- low-density non-crystalline InGaZnO4 (mass density 5.53 g/cm³), O atom (bonded to 1 In, 2 Ga and 1 Zn; 3.66 Å from the defect) at an O vacancy (charge +2; the missing O was bonded to 2 In and 1 Ga; nearest metals In at 2.5 Å, Ga at 3.0 Å, In at 3.0 Å, Zn at 3.1 Å and In at 3.3 Å): HSE06 on r²SCAN geometries (remark: such values missed their lab check; a learned potential made the glass) ¹⁷O quadrupolar coupling constant C_Q -3.82 MHz